With r²SCAN with semicore states, we obtain for an O atom (bonded to 3 In at 2.05 to 2.10 Å) in amorphous multicomponent oxide with In, Ga and Zn cations in a mole ratio of 2:1:2 (defect-free, melt-quenched sample 3) (remark: such values missed their lab check; a learned potential made the glass) a NQCC C_Q for ¹⁷O of 6.67 MHz.

Calculations on the reaction Hf(NMe2)4 → HfC8H24N4(H)* (in which the surface's O-H bond parts, with what it took from the surface in brackets; Hf(NMe2)4 = tetrakis(dimethylamido)hafnium) at a full inhibitor layer of aniline (bound by aniline + OH* → C6H6N* + H2O; 4.2 per nm²), less one molecule per cell, on amorphous HfO2 with 6.7×10¹⁴ OH/cm² (10 Pa gas pressure, 1.19 nm² cell) with transition-state theory on HSE06-D3(BJ)//r²SCAN+rVV10 (remark: not checked against measurements; from a constrained structure, not a true saddle; one patch of a glass that a learned potential made; with estimated vibrations) yield an Arrhenius activation energy for reaction from the adsorbed state (250 °C) of 0.18 eV, a base-10 logarithm of the unimolecular rate constant from the adsorbed state in s⁻¹ at 250 °C of 8.1, a log10 of the backward rate constant (s⁻¹) at 250 °C of 12.4 and a log10 of forward reaction events per site per second at 250 °C, disregarding the reverse reaction of 1.7.

Calculations on the reaction Cl* + H* → HCl(g) (recombinative desorption) at neighbouring atoms of two dimers in one row (Si-Cl and Si-H) on hydrogen-covered Si(001)-(2×1) surface, apart from the reaction site, with one carbon atom in the nearest equivalent top-layer site that has no bond to the reaction site (periodic surface cell, 2.36 nm²) with transition-state theory on r²SCAN+rVV10 (remark: this method missed its lab check on barriers; a lower path may exist; the products lie above the transition state) yield a log10(k/s⁻¹) at 400 °C of -8.1, a log10(k/s⁻¹) at 600 °C of -3.0, a log10(k/s⁻¹) at 800 °C of 0.1 and a log10(k/s⁻¹) at 1000 °C of 2.3.

Calculations on rutile-phase TiO2 ((101) film strained 50% of the way to the lattice of RuO2, space group P21/c, the ideal rutile cell's axes, single domain at 0 K and fixed strain) with DFT-PBEsol (remark: the same calculation in r2SCAN+rVV10 missed its lab check; functionals disagree over twofold along one direction; undoped rutile TiO2 comes out much too soft) yield a minimum eigenvalue of the total (electronic + ionic) dielectric tensor of 265, an intermediate principal static dielectric constant of 345 and a highest principal value of the static permittivity tensor of 810.

Calculations on the transition structure for MoO(SiH3)(OH)Cl2 formation by gas-phase addition of SiH4 to MoO2Cl2 (on the singlet potential energy surface) with ωB97X-D3(BJ) yield a bond-breaking H···Si distance of 1.89 Å, a MBO of the breaking H–Si bond of 0.26, a forming Mo–Si bond length of 2.73 Å, a forming-bond Mo-Si Mayer BO of 0.68, a forming H–O bond length of 1.26 Å and a forming-bond H-O Mayer BO of 0.41.

With DFT-r2SCAN, we obtain for an O atom (bonded to 2 In and 1 Ga; 3.11 Å from the defect) at an O vacancy (charge 0; the missing O was bonded to 2 In and 2 Zn; nearest metals In at 1.5 Å, Zn at 2.3 Å, In at 2.3 Å, Zn at 3.3 Å and Ga at 3.4 Å) in reduced-density amorphous InGaZnO4 (ρ = 5.24 g cm⁻³) (remark: not checked against measurements; a learned potential made the glass; with the core hole its sign may differ) an initial-state O 1s core-level shift (CLS) from the mean O binding energy in the defect-free film of 0.38 eV and an initial-state O 1s core-level shift (CLS) from the same atom's binding energy in the pristine structure of 0.10 eV.

With optB88-vdW//rev-vdW-DF2, we obtain for the reaction SiHBr3* → SiHBr2* + Br* on Si-terminated tetragonal MoSi2(112) (remark: not checked against measurements) an energy of reaction with all species adsorbed separately of -1.43 eV.

With DFT-PBEsol, we obtain for Sc/Nb co-substituted Pca2₁ HfO2 (Sc on 3.12% of cation sites, Nb on 3.12% of cation sites) (stress-free cell, one SQS of composition Hf30ScNbO64, uniform +P to -P reversal, polar ↔ spacer layers) (remark: not checked against measurements) a relative energy of the reversed state (initial state = 0, dopants not redistributed) of -0.1 meV per formula unit and a ½ΔP on switching, c-axis component of 54.5 μC/cm2.